At the r²SCAN level, the point defect V_O× (site 6 of 6) in Mg₂CuTeO₆ (P1, #1) (30-atom simulation cell, with respect to the elemental phases) shows a ΔE_f of 3.46 eV.